Calculated properties

[transition-state theory on HSE06-D3(BJ)//r²SCAN+rVV10 with a ωB97M-V cluster correction] hydrogen-terminated silicon (110) with one Si-H bond per top-layer atom, etch step (*Si)(*SiH)2SiH + HCl(g) → (*SiH)2SiHCl + *SiH (HCl breaking the Si-Si back bond), in-plane cell area of 1.25 nm² (remark: r2SCAN+rVV10 missed its lab check on barriers): log10 of the elementary-step rate per free surface site in s⁻¹ from the gas at p = 1 Torr and T = 25 °C = -35.3, log10 of the elementary-step rate per free surface site in s⁻¹ from the gas at p = 1 Torr and T = 250 °C = -18.8, log10 of the elementary-step rate per free surface site in s⁻¹ from the gas at p = 1 Torr and T = 600 °C = -9.9, log base 10 of the per-second reaction rate constant of the adsorbed species at 25 °C = -28.6
[transition-state theory on RPBE//r²SCAN+rVV10] α-cristobalite SiO₂(101) terminated by 4.9 non-geminal single silanol groups per nm², reaction O-Mo(NtBu)2(NMe2)* + H2O → O-Mo(NtBu)(NHtBu)(NMe2)(OH)* (addition across a double bond; following O-H* + Mo(NtBu)2(NMe2)2 → O-Mo(NtBu)2(NMe2)* + HNMe2; the grafted Mo is bonded to one O of the surface), surface supercell of 1.63 nm² (remark: not checked against measurements): common logarithm of the barrier-crossing frequency per free site, in s⁻¹, from the gas at 1 Torr and 100 °C = -18.5, common logarithm of the barrier-crossing frequency per free site, in s⁻¹, from the gas at 1 Torr and 200 °C = -14.2, common logarithm of the barrier-crossing frequency per free site, in s⁻¹, from the gas at 1 Torr and 300 °C = -11.3, common logarithm of the barrier-crossing frequency per free site, in s⁻¹, from the gas at 1 Torr and 400 °C = -9.3